Simulation summary

amorphous InGaZnO₄ with a low mass density of 5.24 g cm⁻³, O atom (bonded to 2 In, 1 Ga and 1 Zn; to 1 In, 1 Ga and 1 Zn without the defect; 2.86 Å from the defect) at an O vacancy holding two H (charge 0; as two H on metals; the missing O was bonded to 2 Ga and 1 Zn; nearest metals Ga at 1.7 Å, Ga at 1.9 Å, Zn at 3.4 Å, In at 3.9 Å and Ga at 4.1 Å) by LAK on r2SCAN geometries (remark: such values missed their lab check; a learned potential made the glass) → ¹⁷O quadrupolar coupling constant C_Q 3.26 MHz